DFT results

Compound & Space group & System & Theory & Remark & Result \\
\hline
(001) HfB surface & Cmcm, no. 63 & film thickness 11.2 Å & PET-OMat-S (machine-learned potential) & - & surface energy 2.63 J/m2 \\
HfZr₂TiN₂ & Amm2, no. 38 & sulfur at the nitrogen position (next to 2 Hf, 2 Ti and 2 Zr), 1-in-8 replacement & PBEsol & - & ΔE_sub 1.26 eV \\
(110) Ti₄WRu₃ surface & P4/mmm, no. 123 & film thickness 8.6 Å & PBEsol & - & work function φ 4.66 eV \\
Sn₂Mo₂S₅Se₃ & Cm, no. 8 & phosphorus at the sulfur position (next to 3 Sn), 1-in-15 replacement & HSE06+D3(BJ) & doubtful & total spin moment per cell 0.000 Bohr magnetons; largest atomic spin magnetic moment 0.012 Bohr magnetons \\
PtAu & P63/mmc & (10-10) surface, 14.5 Å film & LDA & - & DOS near E_F (about ±0.4 eV) 0.739 states/eV per atom \\
Ag4ZnCdAl2Te8 & C2 & - & r2SCAN+D4 & - & DOS near E_F (about ±0.4 eV) 0.505 states/eV per atom; mixing enthalpy with respect to I-4 Ag₂ZnAlTe₄ and I-4 Ag₂CdAlTe₄ 1.464 meV atom⁻¹ \\
GaAl₂N₂As & P1, no. 1 & neutral copper at an interstitial site, 24-atom host supercell & HSE12s & - & DOS near E_F (about ±0.4 eV) 0.094 states/eV per atom \\
LaInO & P4/nmm, no. 129 & - & GAM & doubtful: it includes the strain energy of another functional's geometry & formation energy -1.80 eV/atom \\